(111) slab in vacuum with 5 cation layers cleaved from bulk cubic ZrO2 (space group P-43m), 2 H2O adsorbed on each surface per 45 Å² cell by PBEsol on r2SCAN+rVV10 geometries (remark: the same calculation in r2SCAN+rVV10 missed its lab check; the film left that phase as it relaxed, and what it became depends on the search; the bare film was held to its symmetry) -> ΔE_ads per H2O vs. the bare slab (exothermic if negative) -1.297 eV
free-standing (001) slab of polar orthorhombic (Pca21) HfO2 with 4 cation layers, polar axis ∥ c, 2 (O → 2 F)/26 Å² on each face, +/− faces defined by as-cut P by HSE06 on r2SCAN+rVV10 geometries (remark: not checked against measurements; the film left that phase as it relaxed, and what it became depends on the search; rough, as the bare film leaves this phase) -> energy of the exchange reaction between the bare film and HF, evolving H2O, per O replaced by 2 F (negative if exothermic) -2.401 eV
a free-standing (101) film of 8 cation layers cut from polar orthorhombic (Pca21) Hf0.5Zr0.5O2, polar axis c, Hf and Zr in alternate planes, with 2 H2O taken up on each face per 37 Å² cell by PBEsol on r2SCAN+rVV10 geometries (remark: the same calculation in r2SCAN+rVV10 missed its lab check; includes the effect of the field from its faces' net charge; it may have no barrier to the lower form; only metastable) -> ΔE_ads per H2O vs. the bare slab (exothermic if negative) -1.617 eV